Simulation summary

Pd2TiSc (Fm-3m), (110) surface; r2SCAN meta-GGA; electron work function: 3.68 eV